First-principles data

CH3CH(CH3)NC(CH3)NC(CH3)CH3(ads) → CH3CH(CH3)NC(CH3)N(ads) + CH3CCH3(ads) on Al/Cu-terminated θ CuAl2(101) by RPBE//rev-vdW-DF2 (remark: not checked against measurements) => energy change of the surface reaction, each species adsorbed on its own -0.34 eV
elementary step CH3OH* → CH2OH* + H* on F-covered Ru(0001) with 11.8 preadsorbed F atoms per nm², surface cell area 1.02 nm² by r²SCAN+rVV10//rev-vdW-DF2 (remark: not checked against measurements; the layer rearranges into a higher form than its reference, and a lower one may exist) => energy change of the surface reaction, each species adsorbed on its own 1.47 eV
Si(110) with all other surface sites terminated by H, reaction GeCl3* + H* → GeCl2* + HCl(g) (elimination from an adsorbed fragment; the group's Cl leaves with the other site's H, and its Ge atom bonds to that site) at two bonded surface atoms (Ge-GeCl3 and Ge-H), 1.25 nm² supercell by rev-vdW-DF2//r²SCAN+rVV10 (remark: not checked against measurements) => energy of reaction including desorption of the gaseous product 1.90 eV, ΔE to the adsorbed products (before desorption) 1.64 eV, desorption energy E_des of the gaseous product 0.26 eV
RuAl(110) with a terrace Br coverage of 1.0 nm⁻², etch step *RuBr + *Br → RuBr2(g) (the Ru is an adatom, and takes Br from the terrace), 1.00 nm² surface cell by rev-vdW-DF2//r²SCAN+rVV10 (remark: not checked against measurements; its electronic state is in doubt; r2SCAN+rVV10's magnetism here may be an artefact; the open-shell product is less sure) => ΔE_rxn including desorption of the products 5.36 eV, desorption energy (E_des) of the gas-phase product 5.13 eV
elementary step Ir(CH2CHCH)(CO)3* + * → Ir(CO)3* + CH2CHCH* on Ir(100) by optB88-vdW//rev-vdW-DF2 (remark: this method puts whole depositions too far uphill) => energy change of the surface reaction, each species adsorbed on its own -0.35 eV
reaction Al(CH3CH(CH2)CH3)I* → Al(CH3CH(CH2)CH3)* + I* on Al-terminated D023-ZrAl3(110) by r²SCAN+rVV10//rev-vdW-DF2 (remark: this method puts whole depositions too far uphill) => energy change of the surface reaction, each species adsorbed on its own -0.05 eV
reaction AlH2(iPr-amd)* → AlH2* + iPr-amd* on Al/Cu-terminated η2-CuAl(001) (axes b < c < a), iPr-amd: N,N'-diisopropylacetamidinate by RPBE//rev-vdW-DF2 (remark: this method puts whole depositions too far uphill) => energy change of the surface reaction, each species adsorbed on its own -0.07 eV
BH2OC(CH3)(CHC(CH3)(O))(ads) → BHOC(CH3)(CHC(CH3)(O))(ads) + H(ads) on Rh(100) by rev-vdW-DF2 (remark: not checked against measurements; a lower, chelated state may have been missed; a bond is so stretched that an adsorbate may be little more than its pieces) => energy change of the surface reaction, each species adsorbed on its own -0.38 eV
step SiHN(CH3)2* → N(CH3)2* + SiH* on the tetragonal polymorph of MoSi2, (110) facet, Mo/Si-terminated by RPBE//rev-vdW-DF2 (remark: not checked against measurements) => energy change of the surface reaction, each species adsorbed on its own 0.03 eV
fragmentation of surface-bound CH3C(CH)NCHCH into CH3CCH and CHCHN adsorbates on NiSi(010) (Ni and Si in the terminating layer, unit cell edges b < a < c) by rev-vdW-DF2 (remark: not checked against measurements) => energy change of the surface reaction, each species adsorbed on its own -0.16 eV
α-cristobalite SiO2(101) with 4.9 single silanols per nm², reaction O-H* + O-WF5* → (O)2WF4* + HF (later ligand exchange; following O-H* + WF6 → O-WF5* + HF; the grafted W is bonded to one O of the surface), 1.63 nm² cell by rev-vdW-DF2//r²SCAN+rVV10 (remark: not checked against measurements) => overall reaction energy, products separated 0.71 eV, ΔE_r at the best site identified, products at infinite separation 0.53 eV, ΔE(ads. products), pre-desorption reaction energy 0.93 eV, E_des of the gaseous product -0.23 eV
the reaction HfH(NH2)(Cp)* → Hf(NH2)(Cp)* + H* on Hf/N-terminated HfN(100) by r²SCAN+rVV10//rev-vdW-DF2 (remark: this method puts whole depositions too far uphill) => energy change of the surface reaction, each species adsorbed on its own 0.50 eV
splitting of surface-bound PF into adsorbed fluorine and phosphorus atoms on Pt(111) by rev-vdW-DF2 (remark: not checked against measurements) => energy change of the surface reaction, each species adsorbed on its own 1.18 eV
elementary step CH3CH2OH* → CH3CHOH* + H* on O-covered Mo(110) with 10.7 preadsorbed O atoms per nm², surface cell area 1.12 nm² by optB88-vdW//rev-vdW-DF2 (remark: not checked against measurements; the layer rearranges into a lower form than its reference; the layer has a lower arrangement that the search missed) => energy change of the surface reaction, each species adsorbed on its own 0.24 eV
otherwise adsorbate-free Si(001)-(2×1), reaction SnH3* → SnH2* + H* (decomposition of an adsorbed fragment; the group's H moves to a surface Si atom that is three or more bonds from its site, and its Sn atom bonds to a surface Si atom that is two bonds from its site) at the two atoms of one dimer (Si-SnH3 and Si-H), 2.36 nm² surface cell by RPBE//r²SCAN+rVV10 (remark: not checked against measurements) => ΔE_r (product at best site found) -1.20 eV